Calculated properties

With PBEsol, we obtain for the band of the Si-O stretch of O bonded to Hf and Si (mixed with the Si-O stretch of OH bonded to Si; antisymmetric Hf-O stretch of O bonded to Hf and Si; the lower in wavenumber of 2 such; one mode per cell) at the reacting site after the step O-H* + O-HfBr3* → (O)2HfBr2* + HBr (earlier: HfBr4 binds at O-H and loses Br as HBr) on a-SiO₂ (4.1 OH/nm²) (cell area 1.5 nm²) (remark: such values missed their lab check in r2SCAN+rVV10; one small patch, and a learned potential made the glass; the product may have lower forms) a harmonic wavenumber of 965 cm-1.